According to r²SCAN+rVV10, trigonal Cd3Te2S [P3m1] has a shear modulus of 14 GPa and a Young's modulus of 38 GPa. At the r2SCAN level, monoclinic K3HP2O6F2 [Cc] shows a shear modulus of 17 GPa and a Young's modulus of 44 GPa.